Calculated properties

compound, space group, theory, remark, hole conductivity effective mass (directional harmonic mean) [m₀]
double perovskite MgLa₂ZrO₆, -, r²SCAN, doubtful, 1.849
Cs2CuBrCl6, I4/mmm, SG4, doubtful, 0.632